Q: What does rev-vdW-DF2 give for the point defect Se_{Te} in niobium telluride Nb5Te4 in I4/m, no. 87 (site fraction 1/12) (remark: doubtful: it includes the strain energy of another functional's geometry)?
A: The substitution energy is -0.70 eV.

Task: estimate the r²SCAN result for Au substituting for Cu in Mg2NiCu in Fm-3m (1 in 8).
Answer: substitution energy -1.04 eV

Q: What does r2SCAN+rVV10 give for the point defect Ga_{Co} in Nb-Co-Cu-In compound NbCoCuIn in F-43m, no. 216 (site fraction 1/8) (remark: doubtful)?
A: The substitution energy is 1.09 eV.

Q: What does rVV10 give for Br substituting for I in AuI in Fddd (1 in 16)?
A: The substitution energy is -0.02 eV.

Q: What does GGA-PBEsol give for Hf substituting for Zr (11-fold site) in Zr6AuBi2 in P31m (1 in 18)?
A: The substitution energy is 0.38 eV.

Task: estimate the HSE result for the point defect Zr_{Ti} (site 2 of 2) in titanium tantalum vanadium carbide Ti4TaV3C4 in R3m, no. 160 (site fraction 1/8).
Answer: substitution energy 0.35 eV

Q: What does HSE give for the point defect Sn_{Hg} in cinnabar-type HgSe in P3221, no. 154 (site fraction 1/12) (remark: doubtful: it includes the strain energy of another functional's geometry)?
A: The substitution energy is 0.25 eV.

Task: estimate the HSE result for the point defect Sr_{Ir} in rutile-type IrO2 (site fraction 1/8).
Answer: substitution energy -0.54 eV